DFT results

Formula & Symmetry & Case & Functional & Remark & Result \\
\hline
MoZrS$_3$Te & P3m1 & substitutional vanadium on the zirconium site, 1/4 substitution & DFT (PBE) & doubtful: it includes the strain energy of another functional's geometry & energy of substitution 0.8 eV \\
WMoSe4 & Pmma & sheet, 2 layers & HSE06@PBE & - & ionization potential (IP) 5.2 eV \\
TiHfAs$_2$Br$_2$ & Pm & - & rVV10 & - & CBM effective mass 1.09 mₑ \\
Pd2GeSi & P21/m & (010) surface, 7.0 Å film & DFT (PBEsol) & doubtful & average DOS within approximately ±0.2 eV of the Fermi level 0.404 states/eV per atom \\
W$_2$Ti$_3$Si$_3$ & P6$_3$/mcm & - & optB88-vdW & - & average volume per atom 15 A^3/atom \\
AgTl & Pm-3m & - & MACE-MPA-0 (machine-learned potential) & - & bulk elastic modulus 36 GPa \\
BeCdHgSe3 & P3m1 & Ga substituting for Be, 1 in 4 & DFT (r2SCAN) & doubtful: the moment doesn't fit the electron count, so bands are partly filled on this k-mesh & net magnetic moment of the simulation cell (spin only) 0.667 Bohr magnetons; largest local magnetic moment (spin contribution) 0.146 Bohr magnetons \\
TcLiAgCl$_6$ & R3 & substitutional nickel on the lithium site, 1/4 substitution & DFT (PBEsol) & - & average bond length at the dopant site (6 nearest neighbors) 2.365 Å \\